the gas-phase reaction CH3C(CH2)NCCH2 → CH3CCH2 + CH2CN was studied in a collision-limit estimate on r2SCAN-D4//PBE0-D3(BJ) with Lindemann falloff (remark: not checked against measurements), where its decadic logarithm of the maximum rate coefficient in s⁻¹ at 300 °C in 100 Pa of N₂ equals -3.9.
the gas-phase reaction MoOF3 → MoF3 + O was studied in a collision-limit estimate on CCSD(T)//PBE0-D3(BJ) with Lindemann falloff (remark: not checked against measurements), where its decadic logarithm of the maximum rate coefficient in s⁻¹ at 300 °C in 100 Pa of N₂ equals -36.2.
Within a collision-limit estimate on CCSD(T)//PBE0-D3(BJ) with Lindemann falloff, the gas-phase reaction RhI3 → RhI2 + I (remark: not checked against measurements; a large T1 diagnostic; the program warned about an electronic state; a ground state's spin is unsure; the products need a change of spin) is found to have a decadic logarithm of the maximum rate coefficient in s⁻¹ at 300 °C in 100 Pa of N₂ of -5.2.
the gas-phase reaction AlH(CH3)Cl → AlHCl + CH3 was studied in a collision-limit estimate on CCSD(T)//PBE0-D3(BJ) with Lindemann falloff (remark: not checked against measurements), where its decadic logarithm of the maximum rate coefficient in s⁻¹ at 300 °C in 100 Pa of N₂ equals -14.4.
Within a collision-limit estimate on CCSD(T)//PBE0-D3(BJ) with Lindemann falloff, the gas-phase reaction CH2CHCCH → CH2CCCH + H (remark: not checked against measurements) is found to have a decadic logarithm of the maximum rate coefficient in s⁻¹ at 300 °C in 100 Pa of N₂ of -21.5.
Within a collision-limit estimate on CCSD(T)//PBE0-D3(BJ) with Lindemann falloff, the gas-phase reaction Ta(CH3)3Cl2 → Ta(CH3)3Cl + Cl (remark: not checked against measurements) is found to have a decadic logarithm of the maximum rate coefficient in s⁻¹ at 300 °C in 100 Pa of N₂ of -20.2.
the gas-phase reaction RhCl3 → RhCl2 + Cl was studied in a collision-limit estimate on PBE0-D3(BJ) with Lindemann falloff (remark: not checked against measurements; a ground state's spin is unsure; the products need a change of spin), where its decadic logarithm of the maximum rate coefficient in s⁻¹ at 300 °C in 100 Pa of N₂ equals -5.7.
the gas-phase reaction Rh(cod)Cp → Rh(cod) + Cp (cod: 1,5-cyclooctadiene) was studied in a collision-limit estimate on PBE0-D3(BJ) with Lindemann falloff (remark: not checked against measurements), where its decadic logarithm of the maximum rate coefficient in s⁻¹ at 300 °C in 100 Pa of N₂ equals -14.2.
Within transition-state theory on ωB97M-V//PBE0-D3(BJ) with Lindemann falloff, the gas-phase reaction Al(iPr-amd)Cl2 → Al(CH3)Cl2 + CH3CH(CH3)NC(CH3)NCHCH3 (iPr-amd: N,N'-diisopropylacetamidinate) (remark: this method missed its lab check on main-group rates; the saddle lies below the separated products; a bond opens before this saddle, over an unknown barrier) is found to have a decadic logarithm of the maximum rate coefficient in s⁻¹ at 300 °C in 100 Pa of N₂ of -10.8.
Within a collision-limit estimate on ωB97M(2)//PBE0-D3(BJ) with Lindemann falloff, the gas-phase reaction Al(CH3CH(CH2)CH3)2F → Al(CH3CH(CH2)CH3)F + CH3CH(CH2)CH3 (remark: not checked against measurements) is found to have a decadic logarithm of the maximum rate coefficient in s⁻¹ at 300 °C in 100 Pa of N₂ of -10.1.
Within a collision-limit estimate on ωB97M(2)//PBE0-D3(BJ) with Lindemann falloff, the gas-phase reaction SiCl3OCH(CH2N(CH3)2)(CH3) → CH3N(CH2)CH3 + SiCl3OCHCH3 (remark: not checked against measurements) is found to have a decadic logarithm of the maximum rate coefficient in s⁻¹ at 300 °C in 100 Pa of N₂ of -9.8.
Within a collision-limit estimate on PBE0-D3(BJ) with Lindemann falloff, the gas-phase reaction NiCp(NO) → Ni(NO) + Cp (remark: not checked against measurements) is found to have a decadic logarithm of the maximum rate coefficient in s⁻¹ at 300 °C in 100 Pa of N₂ of -15.7.
the gas-phase reaction SiH3CH3 → SiH2CH3 + H was studied in a collision-limit estimate on PBE0-D3(BJ) with Lindemann falloff (remark: not checked against measurements), where its decadic logarithm of the maximum rate coefficient in s⁻¹ at 300 °C in 100 Pa of N₂ equals -16.3.
the gas-phase reaction AlH2(iPr-amd) → AlH2 + iPr-amd (iPr-amd: N,N'-diisopropylacetamidinate) was studied in a collision-limit estimate on r2SCAN-D4//PBE0-D3(BJ) with Lindemann falloff (remark: not checked against measurements), where its decadic logarithm of the maximum rate coefficient in s⁻¹ at 300 °C in 100 Pa of N₂ equals -24.8.
the gas-phase reaction Si3H8 → Si2H6 + SiH2 was studied in transition-state theory on r2SCAN-D4//ωB97M-V with Lindemann falloff (remark: the same calculation in ωB97M-V missed its lab check on main-group rates; the saddle lies below the separated products), where its decadic logarithm of the maximum rate coefficient in s⁻¹ at 300 °C in 100 Pa of N₂ equals -5.9.
Within a collision-limit estimate on ωB97M(2)//PBE0-D3(BJ) with Lindemann falloff, the gas-phase reaction Si(CH3)3(N(C(CH3)(NCH3))(CH3)) → Si(CH3)3(NC(CH3)(NCH3)) + CH3 (remark: not checked against measurements; a species has a lower, rearranged form) is found to have a decadic logarithm of the maximum rate coefficient in s⁻¹ at 300 °C in 100 Pa of N₂ of -11.5.
Within a collision-limit estimate on ωB97M(2)//PBE0-D3(BJ) with Lindemann falloff, the gas-phase reaction CH2NCCH → CHCNCH + H (remark: not checked against measurements) is found to have a decadic logarithm of the maximum rate coefficient in s⁻¹ at 300 °C in 100 Pa of N₂ of -21.2.
the gas-phase reaction WO2Cl2 → WOCl2 + O was studied in a collision-limit estimate on r2SCAN-D4//PBE0-D3(BJ) with Lindemann falloff (remark: not checked against measurements; a ground state's spin is unsure), where its decadic logarithm of the maximum rate coefficient in s⁻¹ at 300 °C in 100 Pa of N₂ equals -46.0.
the gas-phase reaction WOCl3 → WOCl2 + Cl was studied in a collision-limit estimate on ωB97M(2)//PBE0-D3(BJ) with Lindemann falloff (remark: not checked against measurements; a ground state's spin is unsure), where its decadic logarithm of the maximum rate coefficient in s⁻¹ at 300 °C in 100 Pa of N₂ equals -17.2.
Within a collision-limit estimate on PBE0-D3(BJ) with Lindemann falloff, the gas-phase reaction SiH2Cl2 → SiHCl2 + H (remark: not checked against measurements) is found to have a decadic logarithm of the maximum rate coefficient in s⁻¹ at 300 °C in 100 Pa of N₂ of -18.3.
the gas-phase reaction Al(CH3CH(CH2)CH3)2(hfac) → Al(CH3CH(CH2)CH3)2 + hfac (hfac: hexafluoroacetylacetonate) was studied in a collision-limit estimate on r2SCAN-D4//PBE0-D3(BJ) with Lindemann falloff (remark: not checked against measurements), where its decadic logarithm of the maximum rate coefficient in s⁻¹ at 300 °C in 100 Pa of N₂ equals -30.2.
the gas-phase reaction Ru(chd)(CO)3 → Ru(chd)(CO)2 + CO (chd: 1,3-cyclohexadiene) was studied in a collision-limit estimate on CCSD(T)//PBE0-D3(BJ) with Lindemann falloff (remark: not checked against measurements), where its decadic logarithm of the maximum rate coefficient in s⁻¹ at 300 °C in 100 Pa of N₂ equals 3.7.
Within a collision-limit estimate on CCSD(T)//PBE0-D3(BJ) with Lindemann falloff, the gas-phase reaction TiCpCl3 → TiCl3 + Cp (remark: not checked against measurements) is found to have a decadic logarithm of the maximum rate coefficient in s⁻¹ at 300 °C in 100 Pa of N₂ of -10.5.
the gas-phase reaction Al(N(CH3)2)2I → Al(N(CH3)2)2 + I was studied in a collision-limit estimate on PBE0-D3(BJ) with Lindemann falloff (remark: not checked against measurements), where its decadic logarithm of the maximum rate coefficient in s⁻¹ at 300 °C in 100 Pa of N₂ equals -15.2.